DFT results

r2SCAN run on Y3HfN4 (space group Cmmm) finished: energy given off on taking up solid Cu = 0.00 eV per Cu atom, mass that the first step takes up as Cu = 0.0 %
r2SCAN run on monoclinic Ti4ScN5 (space group C2/m, no. 12) finished: energy given off on taking up solid Cu = 0.00 eV per Cu atom, mass that the first step takes up as Cu = 0.0 %
r2SCAN run on cubic perovskite BaNbO3 (space group Pm-3m) finished: energy given off on taking up solid Cu = 0.00 eV per Cu atom, mass that the first step takes up as Cu = 0.0 %
r2SCAN run on tetragonal YLaN2 (space group P4/mmm, no. 123) finished: energy given off on taking up solid Cu = 0.00 eV per Cu atom, mass that the first step takes up as Cu = 0.0 %
r2SCAN run on rhombohedral NiCoSi4 (space group R-3m, no. 166) finished: energy given off on taking up solid Cu = 0.02 eV per Cu atom, mass that the first step takes up as Cu = 221.1 %